DFT results

TiTe₂ [R3̄m], 2D slab, 4 layers by mBEEF -> density of states within about 0.2 eV of the Fermi level 0.399 states/eV per atom